Calculated properties

Fe2Co4GaSi in R-3m, no. 166 | r2SCAN meta-GGA | mean screening shift of Co 2p3/2 0.06 eV
(110) PtZn3 surface in I4/mmm, no. 139 | r2SCAN meta-GGA | work function 4.4 eV